Computed values

La2RuPd (Amm2) by GGA-PBEsol → mean atomic volume 23 Å^3/atom
TiTa2WN4 (P3m1, #156) by r2SCAN+SOC → mean atomic volume 10 Å^3/atom